{"compound": "gaseous CrF3", "system": "name: chromium trifluoride", "method": "ωB97X-D3(BJ)", "r(Cr-F) (center to ligand) [Å]": 1.727, "angle F-Cr-F [deg]": 120}